Simulation summary

* amorphous InGaZnO4 (cooled at 270 K/ps), O atom (bonded to 2 Ga; 2.50 Å from the defect) at interstitial H (charge -1; as H on metal; nearest metals In at 1.8 Å, In at 2.8 Å, Zn at 3.1 Å, Ga at 3.1 Å and Zn at 3.3 Å): HSE06 on r2SCAN geometries (remark: such values missed their lab check; a learned potential made the glass; usually not the lowest form at this charge; the sign means little, as η is near 1) ¹⁷O quadrupolar coupling constant C_Q 5.27 MHz
* non-crystalline In–Ga–Zn oxide with [In]:[Ga]:[Zn] = 4:2:3, O atom (bonded to 2 In and 2 Zn; 2.89 Å from the defect) at interstitial H (charge -1; as H on metal; nearest metals In at 1.8 Å, Ga at 2.3 Å, Ga at 2.7 Å, Zn at 2.8 Å and Zn at 3.0 Å): LAK on r2SCAN geometries (remark: such values missed their lab check; a learned potential made the glass; usually not the lowest form at this charge) ¹⁷O quadrupolar coupling constant C_Q 2.71 MHz
* amorphous In-Ga-Zn oxide (In:Ga:Zn = 1:3:2), O atom (of a hydroxyl; neighbours Ga at 1.85 Å (which has 4 O), Zn at 2.12 Å (5 O); H at 0.968 Å; 0.97 Å from the defect) at interstitial H (charge +1; as a hydroxyl; nearest metals Ga at 2.4 Å, Zn at 2.5 Å, Zn at 2.8 Å, Zn at 2.9 Å and Zn at 2.9 Å): r²SCAN (remark: such values missed their lab check; a learned potential made the glass) ¹⁷O quadrupolar coupling constant C_Q 7.19 MHz, asymmetry parameter of the nuclear quadrupole interaction 0.74
* In2O3 in the amorphous state, O atom (bonded to 4 In; 3.39 Å from the defect) at interstitial H (charge -1; as H on metal; nearest metals In at 1.8 Å, In at 2.0 Å, In at 2.5 Å, In at 3.3 Å and In at 3.7 Å): HSE06 on r2SCAN geometries (remark: such values missed their lab check; a learned potential made the glass; usually not the lowest form at this charge) ¹⁷O quadrupolar coupling constant C_Q 3.66 MHz